Calculated properties

When the B20 CoSi(001) / 4 atomic planes of rock-salt TiN(001) / B20 CoSi(001) junction (bottom-up layer order, 1:2:1 surface meshes in the common cell, largest strain 2.4%, in-plane misorientation of close-packed rows 23° between layers 1 and 2 and 23° between layers 2 and 3) is calculated with LDA + Landauer transport (remark: the same calculation in r2SCAN missed its lab check on sharp joins of pure metals; an idealized interface; sensitive to the cell, as the crystal has few channels; its magnetic state is unsure), the specific resistance is 220 fΩ m², the average electron reflection coefficient is 94.2 % and the Landauer conductance per unit cross-sectional area is 0.004278 ×10¹⁵ S/m².

We ran PBEsol + Landauer transport on the Σ57 (445)[1-10] symmetric tilt grain boundary in CsCl-type IrAl (remark: the same calculation in r2SCAN missed its lab check on pure metals' clean boundaries; may not be converged) and found that its specific resistance is 7.15 fΩ m², its average electron reflection coefficient is 70.0 % and its Landauer conductance per unit cross-sectional area is 0.09785 ×10¹⁵ S/m².

We ran LAK + Landauer transport on the L12 Al3Sc(111) / 27.7 O atoms per nm² / L12 Al3Sc(111) junction (listed from the bottom up, close-packed rows parallel, the two leads aligned) (remark: the same calculation in r2SCAN missed its lab check on sharp joins of pure metals; an idealized interface; tunneling, so only an order of magnitude; a lower structure may exist) and found that its specific resistance is 325 fΩ m², its average electron reflection coefficient is 99.4 % and its Landauer conductance per unit cross-sectional area is 0.003059 ×10¹⁵ S/m².

We ran PBEsol + Landauer transport on the CsCl-type RhAl(110) / Si-terminated fluorite NiSi2(111) junction (listed from the bottom up, strained by up to 1.4%, each crystal's close-packed rows turned from the last one's by 9°) (remark: the same calculation in r2SCAN missed its lab check on sharp joins of pure metals; an idealized interface) and found that its specific resistance is 3.99 fΩ m², its mean electron reflection coefficient for incidence from the bottom RhAl layer is 60.7 %, its R̄ (incident from the upper NiSi2) is 72.4 % and its Landauer conductance per unit cross-sectional area is 0.1669 ×10¹⁵ S/m².

When the bcc Mo(110) / L12 Zr3Al(111) junction (bottom-up layer order, 18:4 surface-cell ratio, up to 2.3% applied strain, close-packed rows parallel) is calculated with r2SCAN + Landauer transport (remark: this method missed its lab check on sharp joins of pure metals; an idealized interface), the specific resistance is 1.79 fΩ m², the average electron reflection coefficient, incident from the bottom Mo is 72.4 %, the R̄ (incident from the upper Zr3Al) is 39.5 % and the Landauer conductance per unit cross-sectional area is 0.3135 ×10¹⁵ S/m².

We ran LAK + Landauer transport on the Σ11 (441)/(-2-25)[1-10] asymmetric tilt grain boundary in bcc Mo (remark: the same calculation in r2SCAN missed its lab check) and found that its specific resistance is 1.11 fΩ m², its mean electron reflection probability for incidence from the (441) grain is 55.3 %, its mean electron reflection probability for incidence from the (-2-25) grain is 56.7 % and its Landauer conductance per unit cross-sectional area is 0.5048 ×10¹⁵ S/m².

We ran LAK + Landauer transport on the hcp Ru(0001) / Sc-terminated CrB-type ScSi(010) junction (bottom-up layer order, 9:4 surface-cell ratio, up to 2.1% applied strain, close-packed rows parallel) (remark: the same calculation in r2SCAN missed its lab check on sharp joins of pure metals; an idealized interface; a lower structure may exist) and found that its specific resistance is 3.82 fΩ m², its average electron reflection coefficient, incident from the bottom Ru is 89.7 %, its R̄ (incident from the upper ScSi) is 44.8 % and its Landauer conductance per unit cross-sectional area is 0.1761 ×10¹⁵ S/m².

When the RuAl(110)/TiN(111)/RuAl(110) sandwich with CsCl-type RuAl and 11 atomic planes of N-terminated rock-salt TiN (bottom-up layer order, 6:10:6 surface meshes in the common cell, largest strain 1.6%, in-plane misorientation of close-packed rows 19° between layers 1 and 2 and 19° between layers 2 and 3) is calculated with r2SCAN + Landauer transport (remark: this method missed its lab check on sharp joins of pure metals; an idealized interface; it has moments that may be an artifact), the specific resistance is 2.49 fΩ m², the average electron reflection coefficient is 77.2 % and the Landauer conductance per unit cross-sectional area is 0.3105 ×10¹⁵ S/m².